According to RPA@r2SCAN, V3Ni (space group Pm-3n, no. 223) has a formation energy of -0.13 eV per atom.
According to LDA, neutral V_{In} (site 1 of 4) in In4Ga3AlAs8 (space group Pm, no. 6) (32-atom cell, from the pure elements) (remark: doubtful: it includes the strain energy of another functional's geometry) has a formation energy of 3.40 eV.
According to r²SCAN, TiPd3 (space group I4/mmm) has a lattice constant a of 3.905 Å and a lattice constant c of 7.784 Å.
At the r²SCAN level, a (1 0 0)-oriented YGa4 surface (space group Imma, no. 74) (4.4 Å film) shows a mean distance to the nearest neighbour of 2.683 Å, a distance between the film's outermost nuclei of 2.459 Å and a shortest distance between two atoms of 2.489 Å.